At the hybrid DFT (HSE06) level, Nb-site Na (NaNb) in palmierite-type Ba3Nb2O8 (sublattice concentration 1/4) shows a calculated E_gap (HOMO-LUMO) of 1.905 eV, a total spin magnetic moment of the cell of 4 Bohr magnetons and a highest spin magnetic moment among all atomic sites of 0.868 Bohr magnetons. At the HSE06+D3(BJ) level, a two-dimensional crystal of Sb4S2SeTe3 (Cm) (2-layer stack) shows a calculated E_g of 0.5 eV. According to DFT (r2SCAN), the (10-10) surface of BaNiGe2 (R-3m) (11.7-Å-thick slab) has a workfunction of 3.3 eV. At the r2SCAN+D3(BJ)-ATM level, RbLiPdF6 (P312) shows an atomic volume of 16 A^3/atom.